ZrPtIn intermetallic [No. 189] | LDA | N(E) within ~0.2 eV of E_F 0.327 states/eV per atom